Within r2SCAN meta-GGA, potassium germanium triiodide (KGeI3) [Pm-3m] is found to have a volume of 41.3 Å3/atom.
InGaSeTe [P-3m1] (-1% biaxial strain in the (0001) plane) was studied in B3LYP, where its calculated energy band gap equals 1.08 eV.
Within optB88-vdW, Zr2CN [R-3m] is found to have a density of states within about 0.2 eV of the Fermi energy of 0.249 states/eV per atom and an average electron speed at the Fermi level of 8.359 10⁵ m/s.
ZrTaW2Si8 [C222] was studied in DFT (PBEsol), where its volume equals 14.3 Å3/atom.
Within DFT (PBEsol), Nb3HfO8 [C222] is found to have a ΔE_f of -2.81 eV per atom.
Experiment gives Si0.5Ge0.5 (alloy, amorphous) an optical gap of 1.43 eV (film, hydrogenated a-Si,Ge:H, about 50 at.% Ge, magnetron sputtered, Tauc plot). Within RPBE, SiGe [P-6m2] is found to have a calculated energy band gap of 0.21 eV.
Within PBE+D3(BJ), CaMg2Bi2 [P-3m1] (+1% biaxial strain in the (0001) plane, other dimensions held) is found to have a wavenumber of the lowest-lying optical phonon at the Brillouin zone centre (negative if imaginary) of 60.88 cm-1.
Within PBE+D4, InGaNSb [P3m1] is found to have a calculated energy band gap of 0.00 eV.
Within PBE+U, Ca3Mn2InO8 [Pmm2] is found to have a volume of 12.4 Å3/atom.
InGaN2 [P3m1] (+2.4% uniaxial strain along [1-100]) was studied in DFT (PBE), where its total energy per atom referenced to zero strain equals 4.480 meV atom⁻¹ and its uniaxial stress (tension positive) equals 4.417 GPa.
Ga3AlPBi3 [Cm] was studied in DFT-LDA (remark: doubtful), where its density of states within about 0.2 eV of the Fermi energy equals 0.092 states/eV per atom.
Zr3N2O3 [Cmc21] (+1.5% biaxial strain in the (001) plane) was studied in DFT (PBEsol), where its a equals 4.012 Å, its unit-cell edge length b equals 10.85 Å, its c-axis lattice parameter equals 10.61 Å, its density equals 5.033 g cm⁻³, its mean NN distance equals 2.087 Å and its shortest Zr–neighbor distance in the first coordination shell equals 2.041 Å.